Q: What does DFT-r2SCAN give for an O atom (bonded to 2 In and 1 Ga at 1.86 to 2.12 Å) in amorphous In-Ga-Zn oxide (In:Ga:Zn = 2:3:1) (defect-free, quenched sample 2) (remark: such values missed their lab check; a learned potential made the glass)?
A: The ¹⁷O quadrupole coupling constant (C_Q) is 5.20 MHz and the asymmetry parameter η of the electric field gradient tensor is 0.73.

Q: What does ωB97M-V//ωB97X-D3(BJ) give for the gas-phase dissociative ionization e⁻ + V(NEtMe)3 → V(NEtMe)2 + NEtMe⁺ (rearranged) + 2 e⁻ (remark: not checked against measurements)?
A: The thermodynamic threshold (T = 0 K) is 8.18 eV.

Q: What does DFT-r2SCAN give for zinc blende AlN with Mg on 8.33% of the cation sites and Ta on 4.17% of the cation sites (stress-free, one quasi-random Al42Mg4Ta2N48 cell) (remark: not checked against measurements)?
A: The cell length a is 4.418 Å.

Task: estimate the PBE0-D3(BJ)/SMD//B3LYP-D4 result for Ge–Si bond oxidation in Ge(SiH3)(OH)2-SiH3 (SiGe cluster model) by aqueous H2O2 (3 further explicit waters, etchant at 1 mol/L, multistep oxidation) (remark: this method missed its lab check; the change with temperature is unreliable; ωB97M-V's barriers for Ge and SiGe are far above those from measured etch rates).
Answer: base-10 logarithm of the per-bond Eyring rate in s⁻¹ at 80 °C and an etchant concentration of 1 mol L⁻¹ -0.6

Q: What does PBEsol on r²SCAN geometries give for Hf on Cu's site in CuAl2 [I4/mcm] (rich limits set by the pure elements or spontaneous vacancies, ignoring other compounds) (remark: not checked against measurements)?
A: The E_sol(Hf), Cu-rich, μ_Hf = E_bulk(Hf) is 1.94 eV and the E_sol(Hf), Al-rich, μ_Hf = E_bulk(Hf) is 1.41 eV.

Q: What does rev-vdW-DF2//r²SCAN+rVV10 give for the removal of one surface atom as AlCl3(g) on initially unpassivated RuAl(110) with chlorine adsorbed to an areal density of 8.0 atoms/nm² (1.00 nm² cell) (remark: not checked against measurements; an upper bound; r2SCAN+rVV10's magnetism here may be an artefact)?
A: The removal energy at the easiest site found, with any ligands taken from the surface is 3.72 eV.

Q: What does r²SCAN with spin–orbit coupling + Boltzmann transport with a constant mean free path give for tetragonal barium iridium germanide (Ba3Ir4Ge16) [No. 139] (r2SCAN structure) (remark: the same calculation in r2SCAN missed its lab check)?
A: The Hall carrier density at 295 K from the absolute value of the average Hall coefficient is 0.810 ×10²² cm⁻³ and the μH(295 K) per nm of mean free path is 2.45 cm² V⁻¹ s⁻¹.

Q: What does DFT-r2SCAN give for K4Au7Ge2 [R-3m] (r2SCAN structure)?
A: The ρ₀λ product along a (constant mean free path approximation) is 55.4 ×10⁻¹⁶ Ω m², the ρ₀λ product along c (constant mean free path approximation) is 29.0 ×10⁻¹⁶ Ω m² and the ρλ product (constant mean free path, from the direction-averaged conductivity) is 42.5 ×10⁻¹⁶ Ω m².

Task: estimate the binary-encounter-Bethe (BEB) theory on Hartree-Fock orbitals with an ωB97M-V threshold result for gaseous RhMe (name: methylrhodium) (remark: not checked against measurements; Hartree-Fock's electronic state may differ from DFT's; a ground state's spin is unsure).
Answer: total cross section for ionization by electron impact at 50 eV 9.01 Å², total cross section for ionization by electron impact at 70 eV 9.36 Å², total cross section for ionization by electron impact at 100 eV 9.09 Å², total cross section for ionization by electron impact at 200 eV 7.31 Å², total cross section for ionization by electron impact at 500 eV 4.37 Å² and total cross section for ionization by electron impact at 1000 eV 2.67 Å²

Task: estimate the HSE06 (partly with r²SCAN force constants) + T-matrix and Boltzmann transport result for niobium replacing germanium (NbGe) in zinc-blende GeSi [No. 216] (ordered model, charge +1, Nb relaxed off the site, no free-carrier scattering, 1e20 defects/cm³) (remark: the same calculation in r2SCAN missed its lab check on dopants that give free carriers; from a small supercell, whose images affect the defect strongly; the real, disordered material conducts heat much less well).
Answer: phonon thermal conductivity at 200 K 65.0 W m-1 K-1, phonon thermal conductivity at 400 K 38.5 W m-1 K-1 and phonon thermal conductivity at 600 K 29.4 W m-1 K-1

Task: estimate the r²SCAN+rVV10 result for the reaction Ga(hfac)* + F* + Hhfac(g) → Ga(hfac)2* + HF(g) at the added Ga atom (originally bonded to 6 F) on (01-12) GaF3 with one additional GaF3 unit (2.01 nm² cell) (remark: not checked against measurements).
Answer: energy change on ligand uptake -0.76 eV

Q: What does ωB97M-V//ωB97X-D3(BJ) give for the gas-phase dissociative ionization e⁻ + N2H → N2⁺ + H + 2 e⁻ (parent molecule: diazenyl radical) (remark: not checked against measurements; unsure, as CCSD(T) disagrees; the neutral has a lower form)?
A: The thermodynamic threshold (T = 0 K) is 15.66 eV.

Task: estimate the DFT-HSE06 result for phosphorus replacing nitrogen (PN) in wurtzite AlN (in its lowest form at each charge) (remark: not checked against measurements).
Answer: relaxation volume for q = +2, EF at the VBM 13.7 Å3, relaxation volume ΔV_rel of the +2 charge state, Fermi energy at the conduction band edge 27.7 Å3, sensitivity of the defect formation energy to biaxial tensile strain in the (001) plane, charge state +2, electron chemical potential at the VBM -177 meV/%, dE_f/dε for uniaxial stress ∥ [100] (ε > 0 in tension, q = +2, EF = E_VBM, min. over orientations) -93 meV/% and max. dE_f/dε over orientations (uniaxial stress ∥ [100], tensile ε > 0, q = +2, EF = E_VBM) -48 meV/%

Task: estimate the ωB97M-V//ωB97X-D3(BJ) result for the gas-phase dissociative ionization e⁻ + Zn(nBu) → Zn + nBu⁺ (rearranged) + 2 e⁻ (remark: not checked against measurements).
Answer: thermodynamic threshold (T = 0 K) 7.39 eV

Q: What does RPBE ΔSCF on r²SCAN+rVV10 geometries give for a C atom (bonded to H, C and N; one of 2 alike) of intact adsorbed imidazole on Mo(110), with half a layer of O in threefold hollows (2×1) (coverage 0.89 per nm²) (remark: its lab check passed, but had no case like this; at best metastable, as a reacted form is lower)?
A: The C 1s binding energy (referenced to the Fermi level, calibrated to one measured line) is 285.51 eV.

Q: What does r²SCAN ΔSCF on r²SCAN+rVV10 geometries give for an N atom (in C6H18HfN3; bonded to 2 C and Hf; accepting an H bond from O; one of 2 alike) of the adsorbed product of the step O-H* + Hf(NMe2)4 → O-Hf(NMe2)3* + HNMe2 on a-HfO2 with OH coverage of 6.7 nm⁻² (coverage 0.84 per nm²) (remark: its lab check passed, but had no case like this; one small patch, and a learned potential made the glass; the product may have lower forms)?
A: The N 1s BE (vs. E_vac of the adsorbate-free surface, one-point calibration to experiment) is 402.06 eV.

Q: What does r²SCAN + Boltzmann transport with a constant mean free path give for B2 YIn (r2SCAN structure) (remark: this method missed its lab check)?
A: The ordinary RH at 295 K (low-field limit, negative if electron-like) is -6.12 ×10⁻¹⁰ m³/C.

Task: estimate the r²SCAN+rVV10 result for the etch step *IrF4 + *F → IrF5(g) (the Ir is an adatom, and takes F from the terrace) on Ir(111) with 3.9 F per nm² on its terrace (1.02 nm² cell) (remark: not checked against measurements).
Answer: surface reaction energy before product desorption 0.27 eV and E_rxn to the adsorbed product (lowest-energy configuration found) 0.17 eV

Task: estimate the r²SCAN+rVV10 result for an F atom (bonded to B; one of 3 alike) of intact adsorbed BF3 on β-Si3N4(0001) (6.0 NH2/nm², 6.0 NH/nm²) (coverage 0.67 per nm²).
Answer: length of the F–B bond 1.39 Å and height h above the top non-H atom of the adsorbate-free slab 1.7 Å

Task: estimate the ωB97M-V//ωB97X-D3(BJ) result for gaseous MoCl2(NEt2) (name: dichloro(diethylamido)molybdenum) (remark: not checked against measurements).
Answer: electron affinity (adiabatic) 1.32 eV

Task: estimate the r²SCAN+rVV10 result for F2 adsorbed at the bare (100) face of cubic TaN, distorted (coverage 0.65 per nm², reacted: split into 2 × F (on Ta), 1 F-F bond opened) (remark: the thin slab distorts; the surface is metastable, as it has a lower form).
Answer: change in nonlocal dispersion energy on adsorption -0.12 eV

Q: What does DFT-HSE06 give for cubic Laves phase YPt2 (r2SCAN structure)?
A: The average Fermi velocity is 5.67 ×10⁵ m/s.

Q: What does r²SCAN+rVV10//rev-vdW-DF2 give for AlF2 on Al/Ir-terminated IrAl(110) (remark: the same calculation in rev-vdW-DF2 missed its lab check)?
A: The ΔEf (vs. Al(s), HF(g), H2(g)) is -4.88 eV.

Q: What does DFT-r2SCAN give for slip by 1/2[1-10] on the (111) plane in cubic BN [No. 216] (in the shuffle set, under 3% tensile strain along the plane's normal, counting the work against that constant stress)?
A: The length of the slip vector, b is 2.552 Å.